Simulation summary

SevenNet-0 (machine-learned potential) gives rhombohedral ZnAl4Sb4S (R3m, No. 160) an average volume per atom of 28.4 A^3/atom.
PBEsol gives cubic copper thiophosphate (Cu3PS4) (P-43m, No. 215) a longitudinal wave speed c_L in a polycrystal of 5.688 km s⁻¹, a polycrystalline shear wave velocity of 2.785 km s⁻¹ and a Debye temperature (elastic) of 364.1 K.
LDA (VWN) predicts that tetragonal Rh8Co (I4/mmm, No. 139) (under 8 GPa pressure) has a DOS within ~0.2 eV of E_F of 1.354 states/eV per atom, a spin polarisation in the vicinity of the Fermi level of 2.86 % and a maximum site-projected spin moment of 0.668 μ_B.
HSE06 gives CsNa2Au3Sb2 (R-3m) a heat of formation of -0.45 eV/atom.